DFT results

trigonal MgNbO3 (P-3c1) by HSE06 -> calculated least direct gap 2.37 eV, calculated band gap with spin-orbit coupling 2.29 eV
orthorhombic Ba5Nb2O10 (Cmc21) by r²SCAN+U, at the ground state's structure -> estimated depth of Ce³⁺'s 5d level below the conduction band 0.23 eV
orthorhombic CaAg2Sn2Cl8 (Pnn2), carriers: holes by HSE06 -> hole mass in HSE06, in the lightest direction 0.44 mₑ, hole mass in HSE06, in the heaviest direction 1.98 mₑ, assured density-of-states mass of the holes in HSE06 0.68 mₑ, complexity factor of the holes in HSE06 1.2, assured complexity factor of the holes in HSE06 1.2, least vertical distance from the holes' band to the next, near its edge, in HSE06 0.11 eV
Ta49As6Se17 (Pmm2) by r²SCAN+rVV10 -> magnetic moment 0.00 μB/atom
hexagonal Sr2CoTaO6 (P63/mmc) by r2SCAN -> volume 12.2 Å³/atom
BiZn2Ta3O12 (P-421m) by r2SCAN -> bulk modulus 187 GPa
tetragonal La4Zn3O4TeSe2S2 (I-4m2), Se-site As by a hydrogen-like model (on r²SCAN's band mass) (remark: a hydrogen-like estimate) -> defect's acceptor level, above the valence-band top 0.03 eV, defect's deepest level, from the nearer band edge 0.03 eV
hexagonal YInTe2 (P63/mmc) by r²SCAN+rVV10 -> bulk modulus 34 GPa
orthorhombic Hf4Ge2Si4SbTe (Amm2) by PBEsol -> shear modulus 78 GPa, Young's modulus 192 GPa
cubic Sc3Pd4Sn (Im-3m) by r2SCAN -> density 7.94 g/cm³, energy above competing phases 98 meV/atom, cohesive energy 4.78 eV/atom, states at Fermi level 0.58 per eV per atom
cubic CaHf8Zr12Nb6N27 (Fm-3m) by r2SCAN -> formation energy -1.74 eV/atom
CsY14Ni7Si7Cl14 (P-6) by r²SCAN+rVV10 -> mean surface energy of the equilibrium shape 0.22 J/m², share of the equilibrium shape on its main form of face 84 %, flatness of the equilibrium shape 9.48, elongation of the equilibrium shape 1, sphericity of the equilibrium shape 0.45
tetragonal Lu3Co34Ga33 (P4/m) by r2SCAN -> formation energy -0.17 eV/atom
rhombohedral Sc2Cr3O12 (scandium chromate) (R-3) by r²SCAN+rVV10 -> shear modulus 14 GPa, Young's modulus 32 GPa
L10 CoNi(101) surface by r2SCAN -> surface energy 2.28 J/m2
triclinic Li6Nb5WOF35 (P1) by G0W0@r²SCAN -> calculated band gap by G0W0 7.84 eV